Simulation summary

Q: What does PBEsol on rescaled r2SCAN geometries give for the V_Co–Ar complex in CoSi₂ (space group Fm3̄m) (remark: not checked against measurements)?
A: The log₁₀(N_vac/N_host) for a trapped Ar fraction of 0.5 at T = 100 °C is -18.9, the log₁₀(N_vac/N_host) for a trapped Ar fraction of 0.5 at T = 400 °C is -10.3 and the log₁₀(N_vac/N_host) for a trapped Ar fraction of 0.5 at T = 800 °C is -6.3.